DFT results

Calculations on a (100) slab of tetragonal Bi2Pd (8.4 Å thick) with DFT-PBEsol (remark: doubtful: it includes the strain energy of another functional's geometry) yield a surface formation energy of 0.7 J m⁻².

With DFT-PBEsol, we obtain for a La substitutional on Ta in BaTaO3 in R-3m (25% La-doped, under -2% (111) epitaxial strain) an a-axis length of 5.650 Å, a unit cell dimension c of 7.691 Å, a mean dopant–neighbour distance over the 6 closest atoms of 2.264 Å and a ΔV_atom/V_atom of 6.924 %.

Calculations on a Co substitutional on Cr in CrTiN2 in P4/mmm (substitution level 1/8) with DFT-r2SCAN yield an average DOS within approximately ±0.4 eV of the Fermi level of 0.264 states/eV per atom, a spin polarization near the Fermi level of -18.98 %, a net spin magnetization integrated over the cell of 20.99 μB and a largest single-site spin moment (m_max) of 2.794 μB.

With DFT-PBEsol, we obtain for an Al substitutional on Ge (site 3 of 3) in ordered Ge1.5Si1.5N4 in Cc (substitution level 1/6) (remark: doubtful) a net spin magnetization integrated over the cell of 0.000 μB and a largest single-site spin moment (m_max) of 0.000 μB.

With DFT-PBE, we obtain for a (10-10) slab of ScNbInC in P63mc (11.3 Å thick) a surface formation energy of 2.0 J m⁻².

With DFT-PBE, we obtain for M-type lutetium tantalate in C2/c a formation energy from the elements of -3.3 eV per atom.

With DFT-PBEsol, we obtain for N substituting for O in Al6O in R-3m (1 in 4) a ΔE_sub of 3.3 eV.

Calculations on a Mg substitutional on Sc in ScB3O6 in C2 (substitution level 1/4) with DFT-PBE yield a ΔE_sub of 4.3 eV.